Q: What does r²SCAN give for TiZnGe (Cmcm, orthorhombic)?
A: The modulus of rigidity (G) is 54 GPa and the E-modulus is 139 GPa.

Q: What does HSE06 give for pyrochlore In2Ge2O7?
A: The electronic dielectric constant is 4.06, the lowest zone-center optical phonon frequency is 42 cm-1 and the wavenumber of the highest vibrational mode at the Brillouin zone center with TO–LO splitting is 829 cm-1.

Task: estimate the HSE06 result for Tm5Lu3O12 (R-3, rhombohedral) (remark: 4f levels left out).
Answer: calculated E_gap 5.52 eV

Task: estimate the r²SCAN result for CuBeAlO3 (P3m1).
Answer: magnetic moment per atom 0.00 μB per atom